First-principles data

GW (G0W0@PBE) run on ordered Ga0.75Al0.25P (Amm2), ε_biax = +2% in the (001) plane finished: calculated minimum direct energy gap = 2.065 eV